Calculations on an isolated 0.7 nm thick (0001) slab of Ti (titanium) in P6$_{3}$/mmc, #194 (number of atomic layers N = 3) with PBEsol on rescaled r2SCAN geometries (remark: not checked against measurements) yield an excess energy over the bulk crystal (0 K) of 0.663 eV/atom and an excess energy per nominal surface area (0 K) of 2.19 J/m².